Calculated properties

crystal; system; functional; remark; minimum Sr–N interatomic distance in charge state -2 [Å]; off-center displacement of Sr (charge state -2) [Å]
alpha-Si3N4; strontium-on-silicon substitution (Sr_Si), Wyckoff 6c, CN = 4 (N), d_avg = 1.74 Å; HSE06; this charge state isn't settled; 2.35; 2.23